DFT results

DFT-HSE06 gives a neutral Mg vacancy in MgSc2HfN4 (P2/m) (32-atom cell) a computed maximum gap around the Fermi energy of 0.661 eV and a computed ε(lowest unoccupied) − ε(highest occupied) of 0.000 eV.

DFT-r2SCAN gives the (010) surface of KTlCu2Cl4 (I222) (11.0 Å film) an electron affinity of 2.87 eV.